First-principles data

formula & space group & method & result \\
\hline
Cu2InZr2 & #136 & DFT (r2SCAN) & net magnetization 0.16 μB per atom \\
Cl6CrY & #5 & r²SCAN+U+rVV10 & hole mass along an axis tilted 6° from [101] 1.8 mₑ; hole mass along an axis tilted 4° from [10−1] 4.3 mₑ; hole effective mass along the b axis 21 mₑ \\
CuGeTi & #62 & DFT (r2SCAN) & ρλ product along the least favorable axis 25.7 ×10⁻¹⁶ Ω m² \\
Ca2Mg(NO3)6·12H2O & #148 & r²SCAN+rVV10 & mean Bader charge on calcium atoms 1.65 e; mean Bader charge on magnesium atoms 1.78 e; mean Bader charge on nitrogen atoms 0.89 e; mean Bader charge on hydrogen atoms 0.64 e; mean Bader charge on oxygen atoms -0.86 e \\
AsCl6Cs2Na & #225 & r²SCAN+rVV10 & E_f -1.78 eV atom⁻¹ \\
Au6CuGa2 & #12 & DFT (r2SCAN) & Ga 4p orbital occupancy per atom 2.4; mean energy of the filled gallium 4p states measured from the Fermi level -4.52 eV \\
Ca3Pd6Sn5 & Pmmn & DFT (r2SCAN) & DOS at E_F with SOC 0.44 per eV per atom \\
CdCl8NpTl2 & #10 & r²SCAN+rVV10 shifted to the HSE06 gap & refractive index n at 35° from [100] (λ = 589 nm) 1.88; index of refraction along b at a wavelength of 589 nm 1.94; principal index of refraction at λ = 589 nm with vibration direction 36° from c 2.03 \\
Mn4Co2GeSi & P-4m2 & DFT (r2SCAN) & lightness in the CIE L*a*b* color space 79; CIELAB a* 1; b* 2; chroma C* 2 \\
Cu2HfNbSn4 & #99 & DFT (r2SCAN) & DOS at E_F 0.23 per eV per atom \\
Hf(SO4)2 & Pnma & r²SCAN shifted to the HSE06 gap & long-wavelength refractive index 1.75; electronic dielectric constant 3.08; index of refraction at 589 nm 1.77; static electronic birefringence 0.015; 589 nm birefringence 0.017; V_d 57 \\
BaCo2Ge2 & #139 & DFT (r2SCAN) & elastic modulus c11 125 GPa; elastic modulus c12 10.3 GPa; elastic modulus c13 45.7 GPa; elastic modulus c33 71.8 GPa; elastic modulus c44 45.1 GPa; elastic modulus c66 33.9 GPa \\